## CoAsS (space group P213)
r2SCAN+rVV10 results
calculated density: 6.48 g/cm³
energy relative to competing phases: 6 meV per atom
cohesive energy of the solid: 4.21 eV/atom
experiment: density = 6.275 g/cm³ (cobaltite, NiSbS type, 298 K, X-ray diffraction)